{"compound": "Ag3CuAl3", "space_group": "I4mm", "system": "(110)-oriented surface, 4.2 Å film", "method": "r2SCAN+rVV10", "surface energy [J/m2]": 1.19}